{"formula": "Ti on Hf's site near the interface of monoclinic HfO2(001) on amorphous SiO2", "case": "site 0.8 Å inside monoclinic HfO2, counted from interface 2, coordinated to 7 O", "xc": "r2SCAN", "remark": "one site in one model; the same calculation in HSE06 missed its lab check", "transition level above valence band of monoclinic HfO2 (0/-1) [eV]": 4.09}